Calculated properties

rev-vdW-DF2 predicts that a layer of CH3C adsorbates on the mixed Sc–Si termination of ScSi(010) (axis convention c < a < b) (surface cell area 1.16 nm²) has a work function (8.6 per nm²) of 2.98 eV and a mean Bader charge per adsorbate (8.6 per nm²) of -1.70 e.
DFT (r2SCAN) predicts that a free-standing 1.83 nm thick (100) film of Nb (space group Im-3m) (11 atomic layers) (remark: this method missed its lab check on elements' work functions) has a work function of 3.50 eV.
r2SCAN+rVV10 predicts that pseudomorphic W on Nb(110) (2 monolayers) has a work function of 4.77 eV, a shortest distance from the first layer to substrate Nb of 2.79 Å, a Bader charge per atom of the first layer of -0.19 e, a magnitude of the top layer's Hirshfeld spin moment per atom of 0.00 μB and a top layer's d-band centre relative to the Fermi level of 0.22 eV.
rev-vdW-DF2 predicts that an adlayer of OH on Rh(211) (1.07 nm² cell) has a work function (0.9 per nm²) of 5.16 eV, a mean Bader charge per adsorbate (0.9 per nm²) of -0.42 e, a work function (3.7 per nm²) of 5.12 eV, a mean Bader charge per adsorbate (3.7 per nm²) of -0.42 e, a work function (5.6 per nm²) of 5.03 eV and a mean Bader charge per adsorbate (5.6 per nm²) of -0.41 e.
rev-vdW-DF2 gives atomic H adlayer on Al/Ir-terminated IrAl(110) (surface cell area 1.02 nm²) a work function (23.5 per nm²) of 5.28 eV and a mean Bader charge per adsorbate (23.5 per nm²) of -0.28 e.
DFT (r2SCAN) gives a free-standing 0.48 nm diameter [100] nanowire of RuAl (space group Pm-3m) (4 atoms per repeat, as Al2Ru2) (remark: this method missed its lab check on elements' work functions) a work function of 3.98 eV.
r2SCAN+rVV10 predicts that Cl-covered W(110) at a coverage of 3.5 Cl atoms/nm², starting from the clean surface (0.85 nm² surface cell) (remark: this method missed its lab check on level shifts) has a work function of 4.50 eV and a change in work function from the unmodified surface of -0.43 eV.
PBEsol on rescaled r2SCAN geometries gives a self-supporting film (orientation (001), thickness 2.28 nm) of TaP (space group I4_1md) (thickness: 16 atomic layers, surfaces: nonequivalent, top termination: Ta) (remark: this method missed its lab check on elements' work functions) a work function (mean of the top and bottom faces) of 4.93 eV.
rev-vdW-DF2 gives a layer of adsorbed NH on β-Mo2N(001) with mixed Mo/N termination (surface cell area 1.08 nm²) (remark: at best metastable in rev-vdW-DF2) a work function (14.8 per nm²) of 4.08 eV and a mean Bader charge per adsorbate (14.8 per nm²) of -0.73 e.
r2SCAN+rVV10 predicts that single Sn atom on freestanding graphene with a H-terminated four-atom hole (one C and its three neighbours), one H on each of 6 rim atoms (initial adsorption site, periodic layer of 74 atoms per supercell) has a work function (on the atom's side) of 3.92 eV.
rev-vdW-DF2 predicts that an adlayer of atomic Al on Ir(100) (1.19 nm² cell) has a work function (0.8 per nm²) of 5.40 eV, a mean Bader charge per adsorbate (0.8 per nm²) of 1.50 e, a work function (3.4 per nm²) of 4.53 eV, a mean Bader charge per adsorbate (3.4 per nm²) of 1.48 e, a work function (5.0 per nm²) of 4.09 eV and a mean Bader charge per adsorbate (5.0 per nm²) of 1.46 e.
DFT (r2SCAN) predicts that a self-supporting film (orientation (111), thickness 4.91 nm) of CoSi2 (space group Fm-3m) (slab of 48 atomic layers cleaved to leave Si 0.77 Å above the underlying Co plane on each face) (remark: this method missed its lab check on elements' work functions) has a work function of 5.23 eV.
PBEsol on rescaled r2SCAN geometries predicts that a self-supporting film (orientation (100), thickness 3.1 nm) of Au (space group Fm-3m) (15 monolayers) (remark: this method missed its lab check on elements' work functions) has a work function of 5.19 eV.
PBEsol on rescaled r2SCAN geometries predicts that a freestanding NW (wire axis ∥ [110], D = 0.44 nm) of RhSi (space group P2_13) (8 atoms/cell, cell formula Rh4Si4) (remark: this method missed its lab check on elements' work functions; partly reconstructed from the ideal cut) has a work function of 4.27 eV.
rev-vdW-DF2 predicts that AlCl adlayer on the Cu(111) surface (surface cell area 0.9 nm²) (remark: at best metastable in rev-vdW-DF2) has a work function (8.9 per nm²) of 4.63 eV and a mean Bader charge per adsorbate (8.9 per nm²) of 0.62 e.
PBEsol on rescaled r2SCAN geometries predicts that a self-supporting film (orientation (110), thickness 1.78 nm) of Mo (space group Im-3m) (slab of 8 atomic layers, ordered H adlayer (7.1 atoms/nm²) on the top surface) (remark: this method missed its lab check on elements' work functions) has a work function (mean of the top and bottom faces) of 4.66 eV.
r2SCAN+rVV10 gives Rh on Ni(111) in pseudomorphic registry (3 ML film) a work function of 5.47 eV, a shortest distance from the first layer to substrate Ni of 2.58 Å, a Bader charge per atom of the first layer of -0.08 e, a magnitude of the top layer's Hirshfeld spin moment per atom of 0.24 μB and a top layer's d-band centre relative to the Fermi level of -2.43 eV.
rev-vdW-DF2 gives IrSi(011) (axes b < a < c), Si-terminated, with an atomic Cl adlayer (surface cell area 1.57 nm²) (remark: the surface itself rearranges; may be far too high, as forms that rebuild the surface were set aside) a work function (12.7 per nm²) of 5.80 eV, a mean Bader charge per adsorbate (12.7 per nm²) of -0.58 e, a work function (13.3 per nm²) of 5.83 eV and a mean Bader charge per adsorbate (13.3 per nm²) of -0.57 e.
r2SCAN+rVV10 gives an inhibitor layer of CF3COOH (bound by CF3COOH → C2O2F3* + ½ H2) on bare TiN(100) (1.78 nm² cell, 0.6 molecules per nm²) a work function of 3.44 eV.
PBEsol on rescaled r2SCAN geometries predicts that a free-standing 0.64 nm thick (0001) film of Ru (space group P63/mmc) (3 atomic layers, with 7.9 F atoms/nm² adsorbed in an ordered layer on the top face) (remark: this method missed its lab check on elements' work functions) has a work function (mean of the top and bottom faces) of 5.84 eV.
PBEsol on rescaled r2SCAN geometries predicts that a self-supporting film (orientation (001), thickness 0.6 nm) of PtSi (space group Pnma) (slab of 8 atomic layers cleaved to leave Si 0.66 Å above the underlying Pt plane on each face) (remark: this method missed its lab check on elements' work functions) has a work function of 4.74 eV.
DFT (PBEsol) predicts that a self-supporting film (orientation (111), thickness 4.07 nm) of Pt (space group Fm-3m) (18 monolayers) (remark: this method missed its lab check on elements' work functions) has a work function of 5.87 eV.
RPBE on rescaled r2SCAN geometries gives a freestanding NW (wire axis ∥ [111], D = 1.24 nm) of Ta (space group Im-3m) (19-atom repeat unit) (remark: this method missed its lab check on elements' work functions) a work function of 4.05 eV.
r2SCAN+rVV10 predicts that V on Co(0001) in pseudomorphic registry (3 ML film) has a work function of 5.68 eV, a shortest distance from the first layer to substrate Co of 2.60 Å, a Bader charge per atom of the first layer of 0.23 e, a magnitude of the top layer's Hirshfeld spin moment per atom of 0.01 μB and a top layer's d-band centre relative to the Fermi level of 0.73 eV.